Computed values

We ran HISS on Al on Si's site next to interstitial H in beta-Si3N4 in P63/m (net spin 0 μB at charge 0 and 1 μB at charge -1, in a metastable form at charge -1) (remark: one charge is never the lowest (negative U); such values missed their lab check) and found that its vertical defect-to-conduction-band transition energy, initial charge -1 is 2.24 eV and its vertical photoluminescence energy for hole capture at charge -1 is 4.38 eV.
We ran r²SCAN+rVV10//rev-vdW-DF2 on atomic H adsorbed on Ru(0001) precovered with 1.3 hfac per nm² (1.59 nm² cell, hfac: hexafluoroacetylacetonate) (remark: the same calculation in rev-vdW-DF2 missed its lab check on clean surfaces) and found that its formation energy relative to H2(g) is -0.72 eV.
When gaseous In(OSiH3) (name: (siloxo)indium) is calculated with binary-encounter-Bethe (BEB) theory on G0W0 levels//ωB97X-D3(BJ) (remark: not checked against measurements), the ⟨σ_ion v⟩ for Maxwellian electrons at kT_e = 2 eV is 3.4e-16 m³/s, the ⟨σ_ion v⟩ for Maxwellian electrons at kT_e = 3 eV is 2.6e-15 m³/s, the ⟨σ_ion v⟩ for Maxwellian electrons at kT_e = 5 eV is 1.6e-14 m³/s and the ⟨σ_ion v⟩ for Maxwellian electrons at kT_e = 10 eV is 7.8e-14 m³/s.
We ran TASK on a germanium vacancy close to the interface between SiO2 and Si0.5Ge0.5(001) strained to the Si lattice constant (Si0.5Ge0.5 side of interface 2, d = 4.9 Å, NN = 2 Ge + 2 Si) (remark: one site in one model; a nearby site is lower; a lower state of another sort isn't counted; the defect moves or rebonds away from this site; not converged with the cell's size; the same calculation in HSE06 missed its lab check) and found that its -1/-2 CTL relative to the Si0.5Ge0.5 VBM is 0.45 eV.
We ran r²SCAN on r²SCAN+rVV10 geometries on an unsupported (10-11) film of hexagonal (P-3m1) La2O3, 6 cation layers thick (indexed using lattice parameters 3.9, 3.9 and 6.1 Å, 2×1 simulation cell, 5 H2O per 55 Å² added to each of the two surfaces) (remark: the same calculation in r2SCAN+rVV10 missed its lab check) and found that its specific surface energy (mean of both faces, relative to the crystal and free H2O at 0 K) is -0.9 J/m2 and its ΔE_ads per H2O vs. the bare slab (exothermic if negative) is -1.518 eV.
When the reaction O-SiH(NMe2)2* + OH → O-SiH(NMe2)(NMeCH2)* + H2O (hydrogen abstraction by a radical; following O-H* + SiH(NMe2)3 → O-SiH(NMe2)2* + HNMe2; the grafted Si is bonded to one O of the surface) on hydroxylated α-cristobalite SiO2(101) (single silanols, 4.9 OH/nm²) (in-plane supercell area of 1.63 nm²) is calculated with rev-vdW-DF2//r²SCAN+rVV10 (remark: not checked against measurements; no saddle was found; the barrier from the intact adsorbed state is unknown), the effective barrier with desorption included (largest climb from any state to a later one along the reaction path) is 0.73 eV.
When a Mn-for-Al substitution in aluminium nitride (charge -1, spin 5/2, about C3v symmetry, nucleus: Al with 4 N at 1.84 to 1.91 Å, 3.08 Å from the atom with the most spin, mean of 3 alike) is calculated with r²SCAN on HSE06 geometries (remark: the isotropic part lacks core polarization), the isotropic ²⁷Al HFCC is 2.12 MHz and the ²⁷Al dipolar hyperfine coupling b (A_∥ = a_iso + 2b) is 0.58 MHz.
When the complex formed by a C-for-N substitution and a C-for-N substitution in boron nitride in F-43m, cubic (charge -1, spin 1/2, about C2v symmetry, nucleus: N with 4 B at 1.55 to 1.58 Å, 2.56 Å from the atom with the most spin, mean of 4 alike) is calculated with DD-PBE0 on HSE06 geometries, the ¹⁴N isotropic hyperfine coupling constant is 1.71 MHz, the dipolar hyperfine coupling T of ¹⁴N (A∥ = A_iso + 2T) is 0.76 MHz, the ¹⁴N nuclear quadrupole coupling constant is -0.23 MHz and the Voronoi atomic spin population ρ is 0.011 electrons.